Calculated properties

Q: What does DFT (PBEsol) give for the (110) facet of tetragonal Sb$_{2}$SiV$_{4}$ (I4/mcm, #140)?
A: The work function Φ is 4.8 eV.

Task: estimate the HSE06 hybrid DFT result for monoclinic HfO$_{8}$Pb$_{3}$ (C2/c, #15).
Answer: total magnetic moment per atom 0.0 μB per atom

Q: What does r2SCAN+rVV10 give for orthorhombic AsClHg$_{2}$ (Pmma, #51)?
A: The total magnetic moment per atom is 0.0 μB per atom.

Task: estimate the r2SCAN meta-GGA result for hexagonal KN$_{16}$Si$_{8}$TiW$_{3}$ (P6$_{3}$/mmc, #194).
Answer: incompressibility 101 GPa